Calculated properties

Calculations on MnLa4OS6 [P6_3mc] with DFT-r2SCAN yield a La RMS displacement per axis at 0 K of 0.040 Å, a Mn RMS displacement per axis at 0 K of 0.054 Å, an O RMS displacement per axis at 0 K of 0.058 Å and a S RMS displacement per axis at 0 K of 0.055 Å.